Computed values

compound & space group & case & theory & remark & result \\
\hline
hydroxylated tetragonal SrTiO3(001), SrO-ended, with 3.3 OH that bridge two Sr and 3.3 lattice OH per nm² & - & surface O atom (bonded to H and 2 Sr; accepting an H bond from O; level with the surface's top heavy atom; one of 4 alike) & PBEsol ΔSCF on r2SCAN+rVV10 geometries & its lab check passed, but had no case like this; the real surface's full reconstruction is left out; the surface is metastable, as it has a lower form & O 1s CEBE (vs. vacuum, calibrated to one measured line) 534.60 eV; O 1s binding energy shift relative to the substrate peak 1.89 eV \\
interstitial La in amorphous SiOCN containing 11% H & - & charge state +3, E$_F$ at midgap, averaged over the lowest-energy site of each cell & DD-PBE0 on r2SCAN geometries & not checked against measurements; the glass is a bond-switching model & dissolution energy with respect to a free La atom -3.93 eV \\
S-for-Ni substitution at the Σ7 [$\bar{1}$11] (321) symmetrical tilt GB of NiAl (CsCl prototype) & - & solute coverage 1.09 atoms/nm² & r2SCAN & - & minimum S-Ni internuclear distance 2.30 Å; minimum S-Al internuclear distance 2.38 Å; Bader charge of the S solute -1.46 e; grain boundary expansion relative to the clean boundary, measured along the boundary normal 0.13 Å \\
α-Al$_2$O$_3$ (surface orientation (0001), no adsorbates) & - & ordered monolayer of the carboxylic acid C12H22O2 (R-COOH → RCOO* + H*, R = undec-10-enyl, H* on a surface anion), packing density 5.11 molecules/nm², 1 per supercell & BEEF-vdW on rev-vdW-DF2 geometries & not checked against measurements & reaction energy per molecule relative to the uncoated surface and gas-phase molecules (negative = favorable) -2.51 eV \\
HfO2/SiO2 on Si(001) (model 2) & - & model's 13 Si atoms bonded to four O in the amorphous SiO2 on the channel's lower face in a stack & PBEsol on HSE06 geometries & atoms' shifts narrowly missed their lab check; one small model of the interface; the frozen core made Si's shifts 12% too large in test molecules; includes this model's interface dipole & ⟨ΔE$_B$⟩ of Si 2p (initial state, zero at the mean line inside the Si) 1.16 eV; lowest initial-state contribution to the Si 2p chemical shift from the mean peak position inside the silicon 0.69 eV; maximum initial-state contribution to the Si 2p binding-energy shift relative to the average line in the Si interior 1.62 eV \\
gas-phase ion-pair dissociation e⁻ + SiOF$_2$ → SiF$_2$⁺ + O⁻ + e⁻ & - & - & PBE0-D3(BJ)//ωB97X-D3(BJ) & not checked against measurements & E$_{th}$ (thermochemical, 0 K) 14.36 eV \\
the gas-phase dissociative ionization e⁻ + LaCl2(OiPr) → LaCl2⁺ + OiPr + 2 e⁻ & - & - & PBE0-D3(BJ)//ωB97X-D3(BJ) & not checked against measurements & E$_{th}$ (thermochemical, 0 K) 10.80 eV \\
ψ-Au$_3$In$_2$ & - & r2SCAN-relaxed structure & r2SCAN + Boltzmann transport with a constant relaxation time & this method missed its lab check on Hall coefficients for a constant mean free path; the lattice has imaginary phonons at 295 K in one or more functionals & ordinary Hall coefficient for B ∥ a and ω$_{cτ}$ ≪ 1 at 295 K (R$_H$ < 0 for electrons) 0.913 ×10⁻¹⁰ m³/C; initial slope dρ_H/dB of the ordinary Hall resistivity at 295 K for B ∥ c (negative if electron-like) 0.852 ×10⁻¹⁰ m³/C; orientation-averaged normal Hall coefficient at 295 K (low field, negative for n-type conduction) 0.892 ×10⁻¹⁰ m³/C \\
orthorhombic germanium(II) selenide & - & P at an interstitial site (P$_\text{i}$) & HSE06 & this charge state isn't settled & nearest-neighbor P-Se distance (charge state +3) 2.21 Å; nearest-neighbor P-Se distance (charge state +2) 2.21 Å; nearest-neighbor P-Se distance (charge state 0) 2.18 Å; nearest-neighbor P-Se distance (charge state -1) 2.19 Å \\
bare Mo(110) & - & reaction Ru(EtCp)2 → C14H17Ru* + H* (by C-H scission; Ru(EtCp)2 = bis(ethylcyclopentadienyl)ruthenium) at a full inhibitor layer of (dimethylamino)trimethylsilane (bound by SiMe3(NMe2) → SiC5H14N* + ½ H2; 2.0 per nm²), less one molecule per cell,, 1.54 nm² cell, gas at 10 Pa & transition-state theory on rev-vdW-DF2//r2SCAN+rVV10 & not checked against measurements; an unconfirmed saddle; with estimated vibrations & Arrhenius activation energy of the surface reaction starting from the adsorbed state at 250 °C 0.26 eV; log10[k(250 °C)/s⁻¹] for the adsorbed precursor state reacting 10.5; base-10 logarithm of the reverse rate coefficient in s⁻¹ at 250 °C 10.8; log10 of the reaction probability per surface collision at 250 °C 0.0 \\
CHNH$_2$ adsorbate on Mo$_3$Si(110), Si-terminated & - & - & rev-vdW-DF2 & - & q$_{Bader}$(ads) -0.95 e; work function change upon adsorption at one adsorbate per 1.35 nm² -0.47 eV; upper end of the adsorbate's harmonic vibrational spectrum 3359 1/cm \\
wurtzite AlN & P63mc & Sr on Al's site, charge -1 & r2SCAN & - & minimum principal value of the onsite force-constant tensor Φ$_{ii}$ of the strontium atom 16.7 eV/Å²; Sr self-force constant in the principal direction of intermediate stiffness 17.7 eV/Å²; largest eigenvalue of the on-site force-constant matrix of Sr 17.7 eV/Å² \\